First-principles data

r²SCAN run on Σ13(320) CSL boundary in Cu decorated with C both in interstitial void 1 and in place of the roomy-site Cu atom, and with O in interstitial void 3 finished: volume expansion per unit boundary area = 1.54 Å, specific grain boundary resistance = 1.804 fΩ m²
r²SCAN run on (21-30) ruthenium grain boundary (form 2) containing both sulfur (position 1) and oxygen (position 3) as interstitial impurities finished: volume expansion per unit boundary area = 0.933 Å, specific grain boundary resistance = 1.478 fΩ m²
r²SCAN run on (510) Σ13 coincidence-site-lattice boundary of tungsten with an interstitial fluorine atom in hole 1 finished: volume expansion per unit boundary area = 0.470 Å, specific grain boundary resistance = 1.333 fΩ m²
r²SCAN run on a Σ9(114) grain boundary in Cu, second form, with C in hole 1 and C for its roomy atom finished: volume expansion per unit boundary area = 0.768 Å, specific grain boundary resistance = 0.469 fΩ m²
r²SCAN run on Cu Σ9(221) grain boundary finished: volume expansion per unit boundary area = 0.297 Å, specific grain boundary resistance = 0.254 fΩ m²
r²SCAN run on a (11-23) grain boundary in Ru with C in hole 1 and C in hole 2 finished: volume expansion per unit boundary area = 0.558 Å, specific grain boundary resistance = 0.675 fΩ m²
r²SCAN run on a (10-12) grain boundary in Ru with O for its roomy atom finished: volume expansion per unit boundary area = 1.02 Å, specific grain boundary resistance = 0.764 fΩ m²
r²SCAN run on Σ27(115) Cu GB with O_Cu at the small-volume site finished: volume expansion per unit boundary area = 0.526 Å, specific grain boundary resistance = 1.016 fΩ m²
r²SCAN run on Σ7 twist (111) grain boundary in Cu with its roomy atom taken out and S for its tight atom finished: volume expansion per unit boundary area = 0.630 Å, specific grain boundary resistance = 0.407 fΩ m²
r²SCAN run on (10-11) grain boundary in Ru with interstitial S at site 1 finished: volume expansion per unit boundary area = 1.07 Å, specific grain boundary resistance = 0.702 fΩ m²
r²SCAN run on Σ3(111) grain boundary in W with Cl at interstitial site 1 finished: volume expansion per unit boundary area = 0.837 Å, specific grain boundary resistance = 1.668 fΩ m²
r²SCAN run on Σ = 3 (111) boundary in molybdenum with O_Mo at the site of small free volume finished: volume expansion per unit boundary area = 0.464 Å, specific grain boundary resistance = 0.939 fΩ m²